DFT results

Compound	Symmetry	System	Functional	Remark	Result	measured
FeCo₃PtNi₃	Pmm2	-	DFT-PBEsol	-	formation energy 0.0 eV/atom	-
Rh2O3(II)-type indium oxide	-	(010) slab, 11.2 Å film	DFT-PBEsol	-	computed band gap 0.2 eV	bulk In2O3 (Ia-3): band gap 2.6 eV
Mg₂GeSiN₄	Pc	-	optB88-vdW	-	electron effective mass 0.29 m_e	-
cesium dichloroiodide (CsICl₂)	R3̄m	(112̄0) slab, 15.0 Å film	PBE+D3(BJ)	-	electron affinity 3.6 eV	-
NbMn	-	(010) surface slab, about 11 Å thick ({110} on the underlying cubic axes), with Fe for the outermost Mn	DFT-PBE	-	density of states within about 0.2 eV of the Fermi level 1.028 states/eV per atom; spin polarisation near the Fermi level 15.71 %; largest spin moment on one atom 1.704 μB	-
TaNbCN	P3m1	Nᵢ⁰ defect, 36-atom cell, from the pure elements	PET-OMAD-S (machine-learned potential)	doubtful	formation energy 1.8 eV	-
InTiAs₂	P3m1	(112̄0) slab, 8.4 Å film	DFT-PBEsol	-	density of states within about 0.2 eV of the Fermi level 0.652 states/eV per atom; spin polarisation near the Fermi level 9.76 %; largest spin moment on one atom 0.190 μB	-
AgIn₃	P6₃/mmc	Ni_{Ag} defect, 1 in 6	PW91	doubtful: it includes the strain energy of another functional's geometry	substitution energy 0.4 eV	-